Simulation summary

Formula, Case, Functional, Remark, Result
"BCl3 adsorbed on fluorinated α-Al2O3(0001), with 5.1 terminal F and 5.1 bridging F per nm²", "coverage 0.73 per nm², intact", r2SCAN+rVV10, "at best metastable, as a reacted form is lower in r2SCAN+rVV10", "q_ads (Bader, net) 0.04 e; adsorption-induced vacuum level shift -0.38 eV"
"hydroxylated monoclinic HfO2(-111), with 2.3 terminal OH and 2.3 bridging OH per nm²", "surface Hf atom (bonded to 6 O, and to O of the adsorbate; 1.8 Å below the adsorbate-free surface's top heavy atom) beside intact adsorbed COS, coverage 0.76 per nm²", HSE06 ΔSCF on r2SCAN+rVV10 geometries, "its lab check passed, but had no case like this; its calibration, in a metal, may not carry over; at best metastable, as a reacted form is lower; less sure for a transition metal in a compound", binding energy E_b of the hafnium 4f7/2 level with respect to the vacuum level of the surface without adsorbates (calibrated to one measured line) 21.62 eV